Simulation summary

low quartz (SiO2), C dopant on an O site neighboring a F interstitial defect, charge -1, atom: C with 1 F at 1.46 Å and 2 Si at 1.74 Å, part of the defect
functional: r2SCAN ΔSCF
remark: such values missed their lab check
core-level C 1s binding-energy shift (relative to C on Si's site at charge 0): -10.11 eV
initial-state part of the C 1s shift (relative to C on Si's site at charge 0): -9.21 eV
final-state (screening) part of the C 1s shift (relative to C on Si's site at charge 0): -0.90 eV